First-principles data

At the HISS+SOC level, Al₃CuHf₂NiPdZr (space group Pm, No. 6) (remark: doubtful: it includes the strain energy of another functional's geometry) shows an alloy formation enthalpy from the P6̄ parent compounds Zr₃PdNiCuAl₃ and Hf₃PdNiCuAl₃ of -1.448 meV/atom.